Relaxed structures from a DFT study of these cases:
- H2 adsorbed on TiN(111), with a full layer of O in the places of the next N, and H on one O in three, carrying the product of O-H* + Ru(dmbd)(CO)3 → O-Ru(CO)3(dmbd·H)*
- the reaction Ru(CO)3(dmbd·H)* + H2 → RuH(CO)3(dmbd·H)* + H* (with that H on an atom that held the fragment) on TiN(111), with a full layer of O in the places of the next N, and H on one O in three, carrying the product of O-H* + Ru(dmbd)(CO)3 → O-Ru(CO)3(dmbd·H)*
- the reaction Ru(CO)3(dmbd·H)* + H2 → Ru(CO)2(dmbd·H)(H2)* + CO on TiN(111), with a full layer of O in the places of the next N, and H on one O in three, carrying the product of O-H* + Ru(dmbd)(CO)3 → O-Ru(CO)3(dmbd·H)*
- the reaction Ru(CO)3(dmbd·H)* + H2 → RuH(CO)3* + dmbd·H2 on TiN(111), with a full layer of O in the places of the next N, and H on one O in three, carrying the product of O-H* + Ru(dmbd)(CO)3 → O-Ru(CO)3(dmbd·H)*

They can include metastable forms and reference structures, such as a clean host or a free molecule. Learned potentials proposed many of the starting structures, and made any amorphous part.

A slab (C9H16N36O27RuTi48), relaxed in r2SCAN+rVV10 with the first 48 atoms held:
137
Lattice="10.3475 0 0 -5.1737 8.9612 0 0 0 30" pbc="T T F"
O 1.725 0 6
O 6.898 0 6
O -0.862 1.494 6
O 4.311 1.494 6
O 1.725 2.987 6
O 6.898 2.987 6
O -0.862 4.481 6
O 4.311 4.481 6
O -3.449 5.974 6
O 1.725 5.974 6
O -0.862 7.468 6
O 4.312 7.468 6
Ti 3.449 0 6.95
Ti 8.623 0 6.95
Ti 0.862 1.494 6.95
Ti 6.036 1.494 6.95
Ti -1.725 2.987 6.95
Ti 3.449 2.987 6.95
Ti 0.862 4.481 6.95
Ti 6.036 4.481 6.95
Ti -1.725 5.974 6.95
Ti 3.449 5.974 6.95
Ti -4.311 7.468 6.95
Ti 0.862 7.468 6.95
N 0 0 8.169
N 5.174 0 8.169
N 2.587 1.494 8.169
N 7.761 1.494 8.169
N 0 2.987 8.169
N 5.174 2.987 8.169
N -2.587 4.481 8.169
N 2.587 4.481 8.169
N 0 5.974 8.169
N 5.174 5.974 8.169
N -2.587 7.468 8.169
N 2.587 7.468 8.169
Ti 1.725 0 9.389
Ti 6.898 0 9.389
Ti -0.862 1.494 9.389
Ti 4.311 1.494 9.389
Ti 1.725 2.987 9.389
Ti 6.898 2.987 9.389
Ti -0.862 4.481 9.389
Ti 4.311 4.481 9.389
Ti -3.449 5.974 9.389
Ti 1.725 5.974 9.389
Ti -0.862 7.468 9.389
Ti 4.312 7.468 9.389
N 0.86 1.496 10.612
N 6.034 1.494 10.612
N -1.721 2.985 10.613
N 3.454 2.988 10.613
N 0.862 4.48 10.61
N 6.032 4.476 10.613
N -1.727 5.977 10.612
N 3.447 5.978 10.612
N -4.31 7.466 10.611
N 0.866 7.467 10.612
N -1.726 8.955 10.612
N 3.446 8.957 10.611
Ti 2.588 1.494 11.835
Ti 7.758 1.49 11.837
Ti 0.007 2.999 11.839
Ti 5.18 2.979 11.845
Ti 2.588 4.477 11.832
Ti 7.758 4.479 11.837
Ti -0.007 5.974 11.832
Ti 5.168 5.971 11.837
Ti -2.594 7.468 11.844
Ti -0.001 8.955 11.839
Ti 5.171 8.96 11.833
Ti 2.586 7.468 11.851
N 4.316 1.506 13.067
N 9.483 1.491 13.064
N 1.709 2.985 13.06
N 6.879 2.989 13.067
N -0.857 4.463 13.062
N 4.312 4.479 13.071
N -3.441 5.981 13.063
N 1.73 5.981 13.062
N -0.867 7.467 13.071
N 4.299 7.469 13.064
N -3.435 8.947 13.06
N 1.733 8.955 13.066
Ti 0.9 1.422 14.231
Ti 6.069 1.427 14.244
Ti 3.366 2.996 14.241
Ti 8.544 2.978 14.237
Ti 0.9 4.541 14.24
Ti -1.68 5.904 14.242
Ti 5.967 7.462 14.23
Ti 8.632 0.008 14.295
Ti 3.496 0.063 14.251
Ti 6.071 4.552 14.253
Ti 3.464 5.964 14.279
Ti 0.847 7.474 14.266
O 0.011 0.005 15.238
O 2.586 1.491 15.261
O 7.763 1.492 15.256
O 2.578 4.488 15.265
O 7.76 4.476 15.266
O 0.003 5.964 15.259
O 5.172 5.974 15.272
O 0.002 8.958 15.287
O 0 2.973 15.374
O 5.162 2.994 15.39
O -2.586 7.462 15.384
O 2.572 7.46 15.429
H -0.022 2.918 16.337
H 5.077 3.03 16.349
H -2.578 7.424 16.346
H 4.874 7.624 16.98
H 7.11 0.207 17.19
H 1.372 0.566 17.41
H 4.078 1.144 17.499
C 0.347 6.955 17.534
H 6.737 1.781 17.564
H -1.828 3.368 17.582
Ru 2.34 7.29 17.608
C 2.966 5.547 17.737
O -0.744 6.863 17.858
C 4.362 7.908 17.899
C 7.292 0.952 18.012
O 3.411 4.523 17.992
C 9.725 0.416 18.165
C 8.735 1.32 18.204
H 4.089 1.43 18.188
C 0.831 0.756 18.343
C -1.448 2.795 18.439
H 1.018 1.792 18.626
H -0.418 3.095 18.633
H 4.852 7.347 18.705
H 6.77 0.701 18.938
H 1.282 0.118 19.11
H 8.305 3.12 19.3
C 2.271 7.303 19.458
O 2.278 7.297 20.603

A slab (C9H16N36O27RuTi48), relaxed in r2SCAN+rVV10 with the first 48 atoms held:
137
Lattice="10.3475 0 0 -5.1737 8.9612 0 0 0 30" pbc="T T F"
O 1.725 0 6
O 6.898 0 6
O -0.862 1.494 6
O 4.311 1.494 6
O 1.725 2.987 6
O 6.898 2.987 6
O -0.862 4.481 6
O 4.311 4.481 6
O -3.449 5.974 6
O 1.725 5.974 6
O -0.862 7.468 6
O 4.312 7.468 6
Ti 3.449 0 6.95
Ti 8.623 0 6.95
Ti 0.862 1.494 6.95
Ti 6.036 1.494 6.95
Ti -1.725 2.987 6.95
Ti 3.449 2.987 6.95
Ti 0.862 4.481 6.95
Ti 6.036 4.481 6.95
Ti -1.725 5.974 6.95
Ti 3.449 5.974 6.95
Ti -4.311 7.468 6.95
Ti 0.862 7.468 6.95
N 0 0 8.169
N 5.174 0 8.169
N 2.587 1.494 8.169
N 7.761 1.494 8.169
N 0 2.987 8.169
N 5.174 2.987 8.169
N -2.587 4.481 8.169
N 2.587 4.481 8.169
N 0 5.974 8.169
N 5.174 5.974 8.169
N -2.587 7.468 8.169
N 2.587 7.468 8.169
Ti 1.725 0 9.389
Ti 6.898 0 9.389
Ti -0.862 1.494 9.389
Ti 4.311 1.494 9.389
Ti 1.725 2.987 9.389
Ti 6.898 2.987 9.389
Ti -0.862 4.481 9.389
Ti 4.311 4.481 9.389
Ti -3.449 5.974 9.389
Ti 1.725 5.974 9.389
Ti -0.862 7.468 9.389
Ti 4.312 7.468 9.389
N 0.857 1.496 10.613
N 6.037 1.496 10.613
N -1.721 2.992 10.615
N 3.456 2.986 10.61
N 0.864 4.48 10.611
N 6.034 4.476 10.614
N -1.728 5.977 10.614
N 3.45 5.975 10.612
N 0.866 7.466 10.61
N 6.034 7.466 10.613
N -1.731 8.953 10.613
N 3.447 8.96 10.609
Ti 5.167 0 11.823
Ti 2.588 1.498 11.828
Ti 7.768 1.496 11.824
Ti 0.003 2.998 11.846
Ti 2.598 4.474 11.833
Ti -0.009 5.972 11.826
Ti 5.18 5.965 11.83
Ti 5.174 8.958 11.834
Ti 5.178 2.984 11.856
Ti 7.755 4.485 11.854
Ti -2.609 7.464 11.851
Ti 2.591 7.467 11.85
N 4.317 1.507 13.057
N 9.48 1.492 13.074
N 1.707 2.979 13.062
N 6.883 2.992 13.072
N -0.858 4.463 13.069
N 4.317 4.478 13.073
N -3.443 5.982 13.073
N 1.717 5.983 13.052
N -0.855 7.464 13.068
N 4.305 7.473 13.055
N -3.441 8.949 13.062
N 1.728 8.95 13.058
Ti 3.5 0.069 14.231
Ti 0.894 1.414 14.243
Ti 6.075 1.425 14.23
Ti 3.365 2.979 14.232
Ti 0.896 4.543 14.238
Ti -1.676 5.903 14.245
Ti 3.445 5.968 14.239
Ti 5.963 7.458 14.233
Ti 8.622 0.018 14.297
Ti 8.533 2.987 14.257
Ti 6.058 4.555 14.255
Ti 0.862 7.465 14.324
O 2.591 4.482 15.246
O 2.585 1.486 15.262
O 7.761 1.488 15.27
O 7.754 4.489 15.278
O 0.005 5.975 15.268
O -2.562 7.476 15.332
O 2.594 7.459 15.273
O -0.002 8.955 15.261
O 5.164 8.956 15.27
O 0.002 2.983 15.38
O 5.165 2.969 15.382
O 5.14 5.987 15.442
H 5.16 2.839 16.335
H 0.013 2.97 16.343
H -2.557 7.523 16.296
H 3.476 7.324 16.923
H -4.14 8.16 17.117
H -0.144 0.696 17.489
C 3.175 4.74 17.542
H 3.92 7.647 17.514
Ru 4.75 6 17.61
H -3.046 6.904 17.816
C -3.973 7.473 17.944
O 2.367 4.056 17.971
C 6.029 4.67 17.962
O 6.793 3.874 18.258
H 0.332 2.149 18.379
C -0.117 1.152 18.477
H 9.198 1.32 18.804
C -3.949 8.139 19.268
C 4.368 6.119 19.428
C 0.644 0.373 19.509
H -3.273 6.296 20.145
C -3.188 7.372 20.32
H -2.12 7.607 20.275
O 4.113 6.149 20.543
H 1.069 2.09 20.708
C 0.696 1.069 20.836
H -0.309 1.165 21.262
H -3.532 7.564 21.334
H 1.328 0.575 21.569

A slab (C9H14N36O27RuTi48), relaxed in r2SCAN+rVV10 with the first 48 atoms held:
135
Lattice="10.3475 0 0 -5.1737 8.9612 0 0 0 30" pbc="T T F"
O 1.725 0 6
O 6.898 0 6
O -0.862 1.494 6
O 4.311 1.494 6
O 1.725 2.987 6
O 6.898 2.987 6
O -0.862 4.481 6
O 4.311 4.481 6
O -3.449 5.974 6
O 1.725 5.974 6
O -0.862 7.468 6
O 4.312 7.468 6
Ti 3.449 0 6.95
Ti 8.623 0 6.95
Ti 0.862 1.494 6.95
Ti 6.036 1.494 6.95
Ti -1.725 2.987 6.95
Ti 3.449 2.987 6.95
Ti 0.862 4.481 6.95
Ti 6.036 4.481 6.95
Ti -1.725 5.974 6.95
Ti 3.449 5.974 6.95
Ti -4.311 7.468 6.95
Ti 0.862 7.468 6.95
N 0 0 8.169
N 5.174 0 8.169
N 2.587 1.494 8.169
N 7.761 1.494 8.169
N 0 2.987 8.169
N 5.174 2.987 8.169
N -2.587 4.481 8.169
N 2.587 4.481 8.169
N 0 5.974 8.169
N 5.174 5.974 8.169
N -2.587 7.468 8.169
N 2.587 7.468 8.169
Ti 1.725 0 9.389
Ti 6.898 0 9.389
Ti -0.862 1.494 9.389
Ti 4.311 1.494 9.389
Ti 1.725 2.987 9.389
Ti 6.898 2.987 9.389
Ti -0.862 4.481 9.389
Ti 4.311 4.481 9.389
Ti -3.449 5.974 9.389
Ti 1.725 5.974 9.389
Ti -0.862 7.468 9.389
Ti 4.312 7.468 9.389
N 0.858 1.496 10.613
N 6.038 1.495 10.613
N -1.722 2.992 10.615
N 3.456 2.985 10.61
N 0.865 4.481 10.61
N 6.034 4.476 10.613
N -1.729 5.977 10.613
N 3.45 5.975 10.612
N 0.867 7.466 10.61
N 6.032 7.466 10.612
N -1.731 8.954 10.611
N 3.447 8.96 10.61
Ti -0.001 0.001 11.831
Ti 5.165 0.001 11.818
Ti 2.589 1.496 11.828
Ti 7.77 1.499 11.822
Ti 0.004 3 11.837
Ti 2.596 4.473 11.831
Ti -0.009 5.973 11.823
Ti 5.181 5.966 11.832
Ti -2.61 7.465 11.846
Ti 2.591 7.468 11.849
Ti 5.179 2.983 11.853
Ti 7.753 4.486 11.853
N 4.319 1.507 13.057
N 9.479 1.49 13.074
N 1.707 2.977 13.06
N 6.883 2.993 13.071
N -0.856 4.462 13.065
N 4.316 4.481 13.076
N -3.443 5.983 13.071
N 1.718 5.982 13.053
N -0.853 7.466 13.063
N 4.303 7.474 13.057
N -3.442 8.947 13.061
N 1.729 8.953 13.058
Ti 3.503 0.067 14.231
Ti 0.895 1.414 14.245
Ti 6.073 1.429 14.234
Ti 3.37 2.979 14.239
Ti 0.896 4.538 14.236
Ti -1.682 5.904 14.24
Ti 5.967 7.455 14.232
Ti 8.622 0.005 14.324
Ti 8.536 2.988 14.255
Ti 6.059 4.554 14.264
Ti 3.448 5.965 14.256
Ti 0.866 7.462 14.331
O 2.586 4.463 15.23
O 2.587 1.482 15.254
O 7.763 1.49 15.261
O -2.588 4.488 15.271
O 0.005 5.976 15.254
O -2.553 7.478 15.319
O 2.593 7.475 15.261
O 0.001 8.952 15.252
O 5.16 8.958 15.267
O 0.001 2.985 15.379
O 5.17 2.973 15.381
O 5.127 5.987 15.419
H 5.187 2.908 16.344
H 0.016 2.993 16.344
H -2.572 7.5 16.289
H -4.072 8.037 17.089
C 2.75 5.471 17.504
H 0.041 0.658 17.624
Ru 4.601 6.18 17.579
H -3.093 6.602 17.643
O 1.721 5.102 17.84
C -3.897 7.307 17.881
H 1.283 1.862 17.997
C 5.402 4.633 18.164
C 0.54 1.182 18.437
O 5.816 3.645 18.595
H -0.203 1.809 18.941
C -3.65 7.951 19.186
C 4.135 6.702 19.303
C 1.207 0.28 19.439
H -1.944 6.889 19.956
H -3.469 6.053 20.158
C -3.002 7.042 20.193
O 3.859 6.936 20.391
H 1.971 1.948 20.529
C 1.509 0.976 20.731
H -3.071 7.398 21.218
H 0.585 1.188 21.281
H 2.176 0.424 21.387

A slab (C9H16N36O27RuTi48), relaxed in r2SCAN+rVV10 with the first 48 atoms held:
137
Lattice="10.3475 0 0 -5.1737 8.9612 0 0 0 30" pbc="T T F"
O 1.725 0 6
O 6.898 0 6
O -0.862 1.494 6
O 4.311 1.494 6
O 1.725 2.987 6
O 6.898 2.987 6
O -0.862 4.481 6
O 4.311 4.481 6
O -3.449 5.974 6
O 1.725 5.974 6
O -0.862 7.468 6
O 4.312 7.468 6
Ti 3.449 0 6.95
Ti 8.623 0 6.95
Ti 0.862 1.494 6.95
Ti 6.036 1.494 6.95
Ti -1.725 2.987 6.95
Ti 3.449 2.987 6.95
Ti 0.862 4.481 6.95
Ti 6.036 4.481 6.95
Ti -1.725 5.974 6.95
Ti 3.449 5.974 6.95
Ti -4.311 7.468 6.95
Ti 0.862 7.468 6.95
N 0 0 8.169
N 5.174 0 8.169
N 2.587 1.494 8.169
N 7.761 1.494 8.169
N 0 2.987 8.169
N 5.174 2.987 8.169
N -2.587 4.481 8.169
N 2.587 4.481 8.169
N 0 5.974 8.169
N 5.174 5.974 8.169
N -2.587 7.468 8.169
N 2.587 7.468 8.169
Ti 1.725 0 9.389
Ti 6.898 0 9.389
Ti -0.862 1.494 9.389
Ti 4.311 1.494 9.389
Ti 1.725 2.987 9.389
Ti 6.898 2.987 9.389
Ti -0.862 4.481 9.389
Ti 4.311 4.481 9.389
Ti -3.449 5.974 9.389
Ti 1.725 5.974 9.389
Ti -0.862 7.468 9.389
Ti 4.312 7.468 9.389
N 0.86 1.497 10.613
N 6.034 1.495 10.612
N -1.721 2.985 10.613
N 3.454 2.988 10.613
N 0.862 4.479 10.611
N 6.032 4.476 10.614
N -1.727 5.977 10.612
N 3.447 5.976 10.61
N -4.31 7.467 10.612
N 0.865 7.467 10.61
N -1.727 8.957 10.614
N 3.447 8.957 10.611
Ti -0.002 0.002 11.833
Ti 2.588 1.496 11.839
Ti 7.76 1.491 11.836
Ti 0.005 2.996 11.844
Ti 5.178 2.977 11.848
Ti 2.59 4.477 11.835
Ti 7.759 4.479 11.836
Ti -0.005 5.976 11.832
Ti 5.169 5.971 11.835
Ti -2.594 7.467 11.843
Ti 2.586 7.467 11.847
Ti 0 8.957 11.835
N -0.862 1.493 13.07
N 4.315 1.507 13.07
N 1.711 2.982 13.066
N 6.882 2.989 13.067
N -0.86 4.464 13.063
N 4.311 4.476 13.073
N -3.441 5.984 13.065
N 1.73 5.979 13.057
N -0.869 7.467 13.068
N 4.3 7.466 13.06
N -3.439 8.949 13.065
N 1.73 8.954 13.06
Ti 3.495 0.065 14.249
Ti 0.898 1.419 14.249
Ti 6.068 1.427 14.24
Ti 8.54 2.977 14.246
Ti 0.899 4.536 14.229
Ti 6.069 4.552 14.249
Ti -1.68 5.902 14.244
Ti 5.958 7.463 14.237
Ti 8.63 0.004 14.275
Ti 3.364 2.998 14.256
Ti 3.455 5.959 14.275
Ti 0.843 7.467 14.252
O -5.165 8.955 15.245
O 2.586 1.491 15.265
O 7.754 1.487 15.261
O 2.582 4.488 15.28
O 7.76 4.478 15.265
O 0 5.98 15.258
O 5.169 5.979 15.267
O 0.003 8.949 15.284
O -0.006 2.982 15.382
O 5.174 2.99 15.39
O -2.588 7.463 15.38
O 2.583 7.456 15.414
H -0.001 3.014 16.346
H -2.609 7.455 16.342
H 5.19 3.01 16.353
H 8.708 0.64 17.031
H 0.923 8.422 17.098
H 7.286 1.91 17.488
C 1.095 5.738 17.479
Ru 2.391 7.268 17.573
H 4.804 8.537 17.63
H 1.385 8.825 17.611
O 0.512 4.818 17.823
C 3.836 6.085 17.816
C 3.821 8.95 17.85
O 4.666 5.352 18.089
H 7.672 3.442 18.246
C 7.34 2.416 18.451
H 6.327 2.509 18.865
C 8.972 0.645 19.175
C 8.244 1.751 19.447
C 2.135 7.25 19.414
H 4.837 7.9 19.968
H 0.52 0.452 20.188
C 4.697 8.958 20.2
O 1.953 7.219 20.544
H -1.852 3.512 20.634
C 8.265 2.451 20.773
H 9.488 0.06 21.218
H 7.277 2.416 21.249
H 8.991 2.044 21.472

A slab (C9H16N36O27RuTi48), relaxed in r2SCAN+rVV10 with the first 48 atoms held:
137
Lattice="10.3475 0 0 -5.1737 8.9612 0 0 0 30" pbc="T T F"
O 1.725 0 6
O 6.898 0 6
O -0.862 1.494 6
O 4.311 1.494 6
O 1.725 2.987 6
O 6.898 2.987 6
O -0.862 4.481 6
O 4.311 4.481 6
O -3.449 5.974 6
O 1.725 5.974 6
O -0.862 7.468 6
O 4.312 7.468 6
Ti 3.449 0 6.95
Ti 8.623 0 6.95
Ti 0.862 1.494 6.95
Ti 6.036 1.494 6.95
Ti -1.725 2.987 6.95
Ti 3.449 2.987 6.95
Ti 0.862 4.481 6.95
Ti 6.036 4.481 6.95
Ti -1.725 5.974 6.95
Ti 3.449 5.974 6.95
Ti -4.311 7.468 6.95
Ti 0.862 7.468 6.95
N 0 0 8.169
N 5.174 0 8.169
N 2.587 1.494 8.169
N 7.761 1.494 8.169
N 0 2.987 8.169
N 5.174 2.987 8.169
N -2.587 4.481 8.169
N 2.587 4.481 8.169
N 0 5.974 8.169
N 5.174 5.974 8.169
N -2.587 7.468 8.169
N 2.587 7.468 8.169
Ti 1.725 0 9.389
Ti 6.898 0 9.389
Ti -0.862 1.494 9.389
Ti 4.311 1.494 9.389
Ti 1.725 2.987 9.389
Ti 6.898 2.987 9.389
Ti -0.862 4.481 9.389
Ti 4.311 4.481 9.389
Ti -3.449 5.974 9.389
Ti 1.725 5.974 9.389
Ti -0.862 7.468 9.389
Ti 4.312 7.468 9.389
N 0.86 1.497 10.613
N 6.034 1.495 10.612
N -1.721 2.985 10.613
N 3.454 2.988 10.613
N 0.862 4.479 10.611
N 6.032 4.476 10.614
N -1.727 5.977 10.612
N 3.447 5.977 10.61
N -4.31 7.467 10.612
N 0.865 7.467 10.611
N -1.727 8.957 10.614
N 3.447 8.957 10.611
Ti -0.001 0.002 11.833
Ti 2.588 1.496 11.839
Ti 7.76 1.491 11.837
Ti 0.005 2.997 11.844
Ti 5.178 2.977 11.848
Ti 2.59 4.477 11.835
Ti 7.76 4.479 11.836
Ti -0.005 5.975 11.832
Ti 5.169 5.971 11.835
Ti -2.595 7.467 11.843
Ti 2.586 7.467 11.847
Ti 0 8.957 11.835
N -0.862 1.493 13.07
N 4.315 1.507 13.07
N 1.71 2.982 13.066
N 6.882 2.989 13.067
N -0.86 4.464 13.063
N 4.311 4.476 13.073
N -3.441 5.984 13.065
N 1.73 5.979 13.057
N -0.869 7.467 13.068
N 4.3 7.466 13.06
N -3.439 8.949 13.065
N 1.73 8.954 13.06
Ti 3.495 0.066 14.248
Ti 0.897 1.419 14.249
Ti 6.068 1.427 14.241
Ti 8.541 2.978 14.245
Ti 0.899 4.537 14.228
Ti 6.07 4.552 14.249
Ti -1.68 5.902 14.245
Ti 5.958 7.464 14.238
Ti 8.63 0.004 14.275
Ti 3.364 2.997 14.256
Ti 3.455 5.958 14.275
Ti 0.843 7.468 14.253
O -5.165 8.955 15.247
O 2.586 1.491 15.265
O 7.754 1.488 15.262
O 2.582 4.488 15.28
O 7.759 4.478 15.265
O 0.001 5.981 15.259
O 5.168 5.979 15.267
O 0.002 8.95 15.283
O -0.006 2.983 15.381
O 5.174 2.99 15.39
O -2.588 7.463 15.38
O 2.585 7.456 15.413
H -0.001 3.019 16.344
H -2.607 7.454 16.342
H 5.19 3.009 16.353
H 8.705 0.637 17.035
H 0.917 8.386 17.122
H 7.346 1.942 17.463
C 1.117 5.72 17.473
Ru 2.401 7.259 17.572
H 4.807 8.545 17.636
H 1.401 8.819 17.589
O 0.538 4.797 17.814
C 3.856 6.09 17.817
C 3.821 8.949 17.854
O 4.692 5.363 18.093
H 7.351 3.396 18.449
C 7.223 2.308 18.481
H 6.182 2.139 18.795
C 8.958 0.636 19.184
C 2.137 7.238 19.412
C 8.169 1.696 19.474
H 0.586 0.356 19.977
H 4.749 7.891 20.06
C 9.911 0.017 20.174
O 1.952 7.203 20.541
H -1.922 3.434 20.694
C 8.132 2.385 20.805
H 9.678 0.235 21.214
H 7.11 2.398 21.201
H 8.778 1.938 21.555

A slab (C9H14N36O27RuTi48), relaxed in r2SCAN+rVV10 with the first 48 atoms held:
135
Lattice="10.3475 0 0 -5.1737 8.9612 0 0 0 30" pbc="T T F"
O 1.725 0 6
O 6.898 0 6
O -0.862 1.494 6
O 4.311 1.494 6
O 1.725 2.987 6
O 6.898 2.987 6
O -0.862 4.481 6
O 4.311 4.481 6
O -3.449 5.974 6
O 1.725 5.974 6
O -0.862 7.468 6
O 4.312 7.468 6
Ti 3.449 0 6.95
Ti 8.623 0 6.95
Ti 0.862 1.494 6.95
Ti 6.036 1.494 6.95
Ti -1.725 2.987 6.95
Ti 3.449 2.987 6.95
Ti 0.862 4.481 6.95
Ti 6.036 4.481 6.95
Ti -1.725 5.974 6.95
Ti 3.449 5.974 6.95
Ti -4.311 7.468 6.95
Ti 0.862 7.468 6.95
N 0 0 8.169
N 5.174 0 8.169
N 2.587 1.494 8.169
N 7.761 1.494 8.169
N 0 2.987 8.169
N 5.174 2.987 8.169
N -2.587 4.481 8.169
N 2.587 4.481 8.169
N 0 5.974 8.169
N 5.174 5.974 8.169
N -2.587 7.468 8.169
N 2.587 7.468 8.169
Ti 1.725 0 9.389
Ti 6.898 0 9.389
Ti -0.862 1.494 9.389
Ti 4.311 1.494 9.389
Ti 1.725 2.987 9.389
Ti 6.898 2.987 9.389
Ti -0.862 4.481 9.389
Ti 4.311 4.481 9.389
Ti -3.449 5.974 9.389
Ti 1.725 5.974 9.389
Ti -0.862 7.468 9.389
Ti 4.312 7.468 9.389
N 0.86 1.497 10.612
N 6.035 1.494 10.612
N -1.721 2.985 10.612
N 3.454 2.987 10.612
N 0.862 4.481 10.611
N 6.032 4.476 10.613
N -1.727 5.979 10.612
N 3.446 5.977 10.611
N -4.31 7.467 10.611
N 0.866 7.467 10.611
N -1.726 8.956 10.614
N 3.447 8.957 10.611
Ti 0.001 0.002 11.832
Ti 2.587 1.494 11.837
Ti 7.762 1.492 11.833
Ti 0.006 2.998 11.839
Ti 5.176 2.98 11.842
Ti -2.586 4.481 11.832
Ti 2.592 4.477 11.83
Ti -0.006 5.976 11.831
Ti 5.17 5.973 11.834
Ti -2.599 7.468 11.84
Ti 2.585 7.467 11.849
Ti 0 8.956 11.838
N -0.861 1.493 13.067
N 4.315 1.506 13.066
N 1.709 2.981 13.063
N 6.882 2.99 13.061
N -0.86 4.465 13.059
N 4.31 4.477 13.071
N -3.441 5.985 13.064
N 1.729 5.984 13.063
N -0.864 7.468 13.072
N 4.299 7.465 13.062
N -3.439 8.948 13.066
N 1.728 8.95 13.062
Ti 3.494 0.064 14.249
Ti 6.067 1.428 14.239
Ti 8.544 2.981 14.244
Ti 0.895 4.536 14.224
Ti 6.069 4.55 14.247
Ti -1.679 5.905 14.245
Ti 5.959 7.465 14.243
Ti 8.626 0 14.277
Ti 0.894 1.417 14.253
Ti 3.366 2.992 14.252
Ti 3.459 5.953 14.284
Ti 0.846 7.476 14.297
O 7.754 1.5 15.239
O 5.179 0 15.277
O 2.585 1.492 15.26
O 2.582 4.478 15.259
O 7.76 4.478 15.257
O -0.005 5.971 15.25
O 5.173 5.975 15.261
O -5.169 8.956 15.251
O -0.005 2.985 15.376
O 5.17 2.989 15.378
O -2.586 7.463 15.381
O 2.593 7.461 15.404
H 0.009 3.042 16.339
H 5.197 2.978 16.343
H -2.593 7.452 16.344
H 8.376 0.63 16.996
H 6.459 1.241 17.457
C 1.3 5.614 17.495
Ru 2.487 7.19 17.571
H 4.673 8.881 17.688
H 6.724 2.954 17.832
O 0.744 4.654 17.784
C 8.785 0.095 17.851
C 4.037 6.248 17.919
C 6.498 1.969 18.267
O 4.93 5.62 18.279
H 5.5 2.04 18.714
C 8.529 0.764 19.136
C 7.51 1.638 19.327
C 2.105 7.225 19.388
H 0.067 1.057 20.13
H 4.687 8.355 20.103
C 9.523 0.427 20.216
H 7.186 3.478 20.358
O 1.889 7.179 20.514
C 7.306 2.415 20.591
H 6.38 2.11 21.092
H 9.127 0.537 21.224
H 8.124 2.32 21.301

A slab (C8H16N36O26RuTi48), relaxed in r2SCAN+rVV10 with the first 48 atoms held:
135
Lattice="10.3475 0 0 -5.1737 8.9612 0 0 0 30" pbc="T T F"
O 1.725 0 6
O 6.898 0 6
O -0.862 1.494 6
O 4.311 1.494 6
O 1.725 2.987 6
O 6.898 2.987 6
O -0.862 4.481 6
O 4.311 4.481 6
O -3.449 5.974 6
O 1.725 5.974 6
O -0.862 7.468 6
O 4.312 7.468 6
Ti 3.449 0 6.95
Ti 8.623 0 6.95
Ti 0.862 1.494 6.95
Ti 6.036 1.494 6.95
Ti -1.725 2.987 6.95
Ti 3.449 2.987 6.95
Ti 0.862 4.481 6.95
Ti 6.036 4.481 6.95
Ti -1.725 5.974 6.95
Ti 3.449 5.974 6.95
Ti -4.311 7.468 6.95
Ti 0.862 7.468 6.95
N 0 0 8.169
N 5.174 0 8.169
N 2.587 1.494 8.169
N 7.761 1.494 8.169
N 0 2.987 8.169
N 5.174 2.987 8.169
N -2.587 4.481 8.169
N 2.587 4.481 8.169
N 0 5.974 8.169
N 5.174 5.974 8.169
N -2.587 7.468 8.169
N 2.587 7.468 8.169
Ti 1.725 0 9.389
Ti 6.898 0 9.389
Ti -0.862 1.494 9.389
Ti 4.311 1.494 9.389
Ti 1.725 2.987 9.389
Ti 6.898 2.987 9.389
Ti -0.862 4.481 9.389
Ti 4.311 4.481 9.389
Ti -3.449 5.974 9.389
Ti 1.725 5.974 9.389
Ti -0.862 7.468 9.389
Ti 4.312 7.468 9.389
N 0.859 1.498 10.614
N 6.035 1.495 10.612
N -1.72 2.987 10.614
N 3.454 2.987 10.613
N 0.86 4.478 10.611
N 6.035 4.476 10.614
N -1.729 5.977 10.613
N 3.448 5.976 10.609
N -4.309 7.467 10.613
N 0.865 7.467 10.609
N -1.729 8.956 10.611
N 3.448 8.959 10.61
Ti 10.346 0 11.836
Ti 2.587 1.491 11.834
Ti 7.761 1.495 11.834
Ti 0.004 2.997 11.85
Ti 5.18 2.98 11.848
Ti -2.585 4.478 11.843
Ti 2.587 4.476 11.829
Ti -0.008 5.973 11.832
Ti 5.17 5.97 11.832
Ti 2.588 7.468 11.845
Ti -0.006 8.958 11.829
Ti -2.592 7.468 11.851
N 1.729 5.973 13.046
N 4.314 1.506 13.066
N 9.484 1.493 13.074
N 1.71 2.981 13.065
N 6.884 2.991 13.07
N -0.858 4.466 13.071
N 4.315 4.475 13.069
N -3.438 5.984 13.073
N -0.874 7.466 13.067
N 4.301 7.468 13.059
N -3.442 8.948 13.068
N 1.731 8.958 13.054
Ti 3.49 0.069 14.245
Ti 0.896 1.416 14.249
Ti 6.073 1.431 14.238
Ti 3.365 2.995 14.249
Ti 0.896 4.546 14.239
Ti 0.835 7.462 14.223
Ti 5.954 7.465 14.248
Ti 8.635 0.012 14.281
Ti 8.54 2.977 14.251
Ti 6.075 4.555 14.256
Ti -1.665 5.906 14.261
Ti 3.465 5.958 14.253
O 2.587 1.492 15.264
O 7.758 1.481 15.271
O -2.585 4.479 15.27
O 2.579 4.482 15.26
O 0.037 5.981 15.305
O 5.166 5.975 15.267
O 0.001 8.957 15.265
O 5.17 8.958 15.269
O -0.001 2.983 15.382
O 5.171 2.992 15.384
O -2.586 7.467 15.384
O 2.565 7.457 15.354
H 0.003 2.984 16.345
H 5.157 3.029 16.347
H -2.61 7.467 16.346
H 0.663 8.355 16.912
H 8.495 0.188 17.282
Ru 2.039 6.965 17.34
H 7.189 1.631 17.482
C 3.282 5.618 17.585
H 0.866 8.385 17.678
O 4.038 4.81 17.892
H 4.374 7.968 18.101
C 3.388 8.431 18.1
H 5.79 1.942 18.528
C 6.889 1.948 18.478
H 7.184 2.996 18.599
C 1.357 6.463 18.974
C 3.014 8.955 19.418
C 7.446 1.115 19.593
O 0.913 6.127 19.983
H 3.948 7.206 20.251
C 3.518 8.148 20.593
C 7.088 1.636 20.952
H 5.999 1.641 21.085
H 7.407 2.678 21.054
H 4.299 8.685 21.139
H 2.728 7.906 21.305
H 7.525 1.066 21.767
